Calculated properties

ωB97X-D3(BJ) gives the SiHCl2 + NH3 abstraction channel of the gas-phase SiH2Cl2 + NH2 reaction an entropy of reaction at 298 K and 1 bar of 7.5 J/(mol K) and a ZPE contribution to the enthalpy of reaction of 15.0 kJ/mol.
ωB97M-V//ωB97X-D3(BJ) predicts that the gas-phase dissociation VOCl2⁻ → VCl2⁻ + O (remark: not checked against measurements; unsure, as CCSD(T) disagrees) has an energy of dissociation at 0 K of 6.90 eV.
HSE06 on r2SCAN geometries gives an In atom (bonded to 5 O; to 6 O without the defect; 3.49 Å from the defect) at interstitial H (charge -1; as a hydroxyl; nearest metals In at 2.4 Å, In at 2.5 Å, In at 2.6 Å, In at 2.8 Å and In at 3.1 Å) in amorphous In2O3 (remark: such values missed their lab check, which had only other elements; a learned potential made the glass; the structure isn't a minimum in HSE06; metals trap two of the electrons, and in HSE06 such forms are almost never as stable as charge +1; includes a lasting rearrangement of the glass) a nuclear quadrupole interaction constant C_Q(¹¹⁵In) of -160 MHz.
rev-vdW-DF2 with HSE06 band edges predicts that B on O's site in HfO2 (Pca21) (on the 4a site with 3 Hf + 1 O neighbours at a mean 2.21 Å, with the pure elements as reservoirs) (remark: an unsure finite-size correction; not checked against measurements) has a defect formation energy at mid-gap of 6.77 eV and a defect charge state q (EF at midgap) of 5 e.
HSE06+rVV10 on r2SCAN+rVV10 geometries gives one Ir atom on freestanding single-layer h-BN with an isolated N monovacancy (remark: not checked against measurements; leaving the opening costs more) an Ea for penetration of the sheet from above, from the landing site of 4.26 eV and a penetration barrier from below, relative to the landing site of 4.26 eV.
PBE0-D3(BJ) predicts that the gas-phase reaction Ba(guan)2 → Ba(guan) + guan (guan: N,N'-diisopropyl-2-dimethylamidoguanidinato) has a r_min(Ba–N), leaving ligand, reactant of 2.608 Å, a maximum Ba–N bond distance to the dissociating ligand in the undissociated reactant of 2.665 Å, a Σ(Wiberg-Mayer bond orders) to the leaving ligand of 0.35, a Bader fragment charge of the leaving ligand before dissociation of -0.79 e and an electronic dissociation energy to frozen fragments of 438 kJ/mol.
r2SCAN-D4//ωB97X-D3(BJ) gives the gas-phase dissociative ionization e⁻ + Zn(MeCp) → Zn + MeCp⁺ + 2 e⁻ (remark: not checked against measurements; a ground state's spin is unsure) a 0 K thermochemical limit for the reaction of 8.48 eV.
r2SCAN+rVV10 gives tBuCOOH adsorbed on amorphous SiO2 with 4.1 OH per nm² (molecularly adsorbed at 0.69 per nm²) (remark: one small patch, and a learned potential made the glass; the surface is metastable, as it has a lower form) a Q_Bader(adsorbate), net of 0.04 e and an adsorption-induced vacuum level shift of 0.09 eV.
RPBE gives W substituting for Al at the Σ5 (310)[001] symmetric tilt grain boundary in RhAl with the CsCl structure (solute coverage of one atom per 0.84 nm²) (remark: not checked against measurements) a Rice-Wang change in work of separation per solute atom, solute left in its as-cleaved position (negative if embrittling) of 0.63 eV.
PBEsol ΔSCF on r2SCAN+rVV10 geometries gives a surface Co atom (bonded to 9 Co, and to O of the adsorbate; 0.2 Å above the adsorbate-free surface's top heavy atom; one of 6 alike) beside reacted MeSO3H (split into CH3O2S (on Co) and OH (on Co)) on clean (0001) surface of cobalt (adsorbed at a surface density of 1.19 × 10¹⁴ per cm²) (remark: its lab check passed, but had no case like this; other products may be lower; about the mean of a spin-split line) a Co 2p3/2 chemical shift referenced to the substrate's own Co 2p3/2 line of -0.19 eV.
r²SCAN gives wurtzite GaN with 4.17% Li and 4.17% Nb on the cation sublattice (zero stress, one Ga44Li2Nb2N48 special quasirandom structure (SQS), single-domain) (remark: the same calculation in r2SCAN+rVV10 missed its lab check) a d33 of 3.0 pm/V, a d31 of -1.4 pm/V, a d15 of -2.8 pm/V and an effective piezoelectric coefficient d33,f of a clamped film along c of 2.26 pm/V.
rev-vdW-DF2 predicts that Sn on B's site beside Cl on N's site in free-standing monolayer h-BN (remark: depends on the cell's size; a lower bound, as the guest's own compounds aren't counted; not checked against measurements) has a formation energy when neutral (B-rich, with Sn from α-Sn and Cl from Cl2 gas) of 4.00 eV and a formation energy when neutral (N-rich, with Sn from α-Sn and Cl from Cl2 gas) of 4.00 eV.
r2SCAN+rVV10//rev-vdW-DF2 predicts that surface-bound CH3CCH on silicon-terminated Mo5Si3(110) (remark: the same calculation in rev-vdW-DF2 missed its lab check) has an adsorption energy (negative values indicate binding) of -2.87 eV and a reaction energy of formation from gaseous CH4 and gaseous H2 of 2.44 eV.
r2SCAN+rVV10//rev-vdW-DF2 gives cyclo[CCCH2CHCHCHCHCH](ads) → CH2CHCHCHCHCHCC(ads) on Cu(111) (remark: the same calculation in rev-vdW-DF2 missed its lab check) a reaction barrier measured from the adsorbed reactant of 0.97 eV.
CCSD(T)//ωB97X-D3(BJ) predicts that the SnBr2⁺ + F + 2e⁻ channel in electron ionization of gaseous SnFBr2 (remark: not checked against measurements) has a 0 K thermochemical limit for the reaction of 12.51 eV.
GGA-PBEsol predicts that wurtzite Ga0.75Sc0.25N with 4.17% In on the cation sublattice (zero stress, one Ga34Sc12In2N48 special quasirandom structure (SQS), single-domain) (remark: not checked against measurements) has a C11 of 280 GPa, a C12 of 133 GPa, a C13 of 115 GPa, a C33 of 251 GPa and a C44 of 74 GPa.
optB86b-vdW predicts that a bilayer of MoSSe (Se-Mo-S from the bottom) on MoSSe (S-Mo-Se from the bottom) sliding from AbA BcB to AbA CaC stacking (stacking notation starts at the bottom, capitals mark anions) (remark: the same calculation in r2SCAN+rVV10 missed its lab check; sensitive to the choice of valence shells) has a shear soliton width (Frenkel-Kontorova model) of 4.05 nm.
r²SCAN gives an O atom (bonded to 3 In and 1 Ga at 1.90 to 2.30 Å) in amorphous phase of In-Ga-Zn-O with 4:1:1 cation stoichiometry (defect-free, melt-quenched sample 4) (remark: such values missed their lab check; a learned potential made the glass) a C_Q (e²qQ/h) of ¹⁷O of 2.02 MHz and an EFG asymmetry parameter η of 0.61.
B2GP-PLYP-D3(BJ)//ωB97X-D3(BJ) gives the gas-phase dissociative ionization e⁻ + GeH2Br → GeH2 + Br⁺ + 2 e⁻ (remark: not checked against measurements) a 0 K thermochemical limit for the reaction of 14.16 eV.
r²SCAN predicts that an O atom (bonded to 3 In and 1 Zn; 1.70 Å from the defect) at an O vacancy (charge +2; the missing O was bonded to 2 In and 2 Zn; nearest metals In at 2.2 Å, In at 2.3 Å, Zn at 2.4 Å, Zn at 2.8 Å and Zn at 3.0 Å) in amorphous phase of In-Ga-Zn-O with 3:1:1 cation stoichiometry (remark: not checked against measurements; a learned potential made the glass; without the cell's charged background, about 0.2 eV higher per unit of positive charge; with the core hole its sign may differ) has an O 1s binding energy shift in the initial-state approximation, relative to the O mean in the pristine film of 0.55 eV and an initial-state O 1s core-level binding energy shift relative to the same atom in the defect-free structure of 0.43 eV.
GGA-PBEsol predicts that the band of the rock of CH3 bonded to C (the lower in wavenumber of 2 such; 2 modes per cell) at the reacting site after the step N-H* + Hf(MeCp)2Me(OMe) → N-Hf(MeCp)2(OMe)* + CH4 on β-phase Si3N4 (0001) surface with areal densities of 6.0 NH2/nm² and 6.0 NH/nm² (cell covering 1.5 square nanometres) (remark: such values missed their lab check in r2SCAN+rVV10; the product may have lower forms) has an intensity-weighted harmonic frequency ΣI_iω_i/ΣI_i of 949 1/cm.
optB88-vdW//PBE0-D3(BJ) predicts that the gas-phase reaction MoCp(CO)2(NO) → Mo(CO)2(NO) + Cp (remark: not checked against measurements) has a reaction enthalpy at 298 K of 464.5 kJ/mol.
rev-vdW-DF2 predicts that the reaction Cu(dmap)2* → Cu(CH3N(CH3)CH2C(CH3)O)(dmap)* + H* on Al-terminated θ-CuAl2(001) (dmap: 1-dimethylamino-2-propoxide) (remark: the barrier may be too low, as DFT didn't follow the whole path) has a length of the breaking C-H bond in the transition state of 1.97 Å, an abs(ν_imag) at the TS, rigid slab of 310 1/cm, a net adsorbate charge at the transition state from Bader analysis of -2.86 e and a change in forward activation energy on including zero-point energy of -0.23 eV.
RPBE ΔSCF on r2SCAN+rVV10 geometries predicts that a surface Co atom (bonded to 7 Si, and to C of the adsorbate; 0.4 Å below the adsorbate-free surface's top heavy atom) beside reacted acetic acid (split into C2H3O (on Co and Si) and OH (on Si)) on bare CoSi2(111), ending in a Si-Co-Si trilayer (coverage 0.91 per nm²) (remark: its lab check passed, but had no case like this; its calibration, in a metal, may not carry over; other products may be lower) has a binding energy of the Co 2p3/2 photoemission line (zero at the Fermi level, calibrated using one measured line) of 778.97 eV.
ωB97M(2)//PBE0-D3(BJ) predicts that the gas-phase reaction Sr(NEt2)2 → Sr(NEt2) + NEt2 (remark: not checked against measurements) has a BDE at 298 K of 257.4 kJ/mol.
transition-state theory on RPBE//r2SCAN+rVV10 predicts that the etch step (*Si)2(*SiH)SiH + HF(g) → (*Si)2(*SiH)SiF + H2(g) (HF replacing H) on Si(100)-(2×1):H with one H on each dimer atom (simulation cell with a 1.18 nm² cross-section parallel to the surface) (remark: r2SCAN+rVV10 missed its lab check on barriers) has a log10 of the rate in s⁻¹ at which a free site reacts over the barrier with the gas at 1 Torr, 25 °C of -19.1, a log10 of the rate in s⁻¹ at which a free site reacts over the barrier with the gas at 1 Torr, 250 °C of -9.5 and a log10 of the rate in s⁻¹ at which a free site reacts over the barrier with the gas at 1 Torr, 600 °C of -4.3.
HISS predicts that a C dangling bond (backed by three Si) near the interface of SiO2 on 4H-SiC(11-20) (0.8 Å into the 4H-SiC from interface 2, total charge 0, reaction: C• + H2 → C-H + H) (remark: one path at one site in one model; the same calculation in HSE06 missed its lab check) has a forward activation energy of 0.99 eV, a reverse reaction barrier of 0.81 eV and an energy of the final state relative to the initial state of 0.18 eV.
DLPNO-CCSD(T)/CBS//B3LYP-D4 plus ωB97M-V/SMD solvation with no outer waters gives the equilibrium [AuBr3(H2O)](aq) + Br⁻(aq) ⇌ [AuBr4]⁻(aq) + H2O (remark: the same calculation in ωB97M-V/SMD missed its lab check; the method's mean absolute error on like measurements is 9.5 log units) a log10 of the association constant at 25 °C of 16.9.
PBEsol on HSE06 geometries gives a substitutional Cl dopant in diamond (C) (charge +2, spin 1/2, about C3v symmetry, nucleus: C with 4 C at 1.52 to 1.55 Å, 2.28 Å from the atom with the most spin, mean of 3 alike) an isotropic ¹³C hyperfine coupling constant of 25.0 MHz, a ¹³C anisotropic hyperfine parameter b (A∥ = a + 2b) of 2.90 MHz and an integrated spin magnetization in the atom's Voronoi volume of 0.026 electrons.
HISS gives interstitial O in amorphous InGaZnO4 (at a site where it rests at charge 0 as a peroxide ion, with O bonded to Ga at 1.95 Å, Ga at 2.16 Å, and O bonded to Zn at 1.99 Å, Ga at 2.03 Å, Fermi level at the conduction band minimum, against ½O2) (remark: a learned potential made the glass; not checked against measurements, and a related check on crystals missed; one site in one model) a charged-state formation energy (q = 0) of 0.36 eV.
GGA-PBEsol gives the step along [010] on the Al-terminated (100) surface of intermetallic NiAl (#221) (single-height step on vicinal (401) with 11.4 Å wide terraces, no reconstruction, PBEsol lowest-energy edge at midpoint chemical potentials, minimum coordination number 8 at Al, Al-deficient by 0.5 atoms per repeat unit with respect to the bulk and terraces, at the Ni site with coordination number 10 within 2.98 Å) an outward relaxation perpendicular to the vicinal surface relative to the bulk-terminated position of -0.12 Å, an average bond length change relative to bulk of -2.6 % and a mean energy of the filled d states (EF set to zero) of -2.14 eV.
PBE0-D3(BJ) gives the gas-phase reaction Hf(NMe2)4(NHMe2) → Hf(NMe2)4 + HNMe2 (remark: not checked against measurements) a BDE at 298 K of 54.5 kJ/mol and a reaction entropy at 298 K and 1 bar of 196 J/(mol K).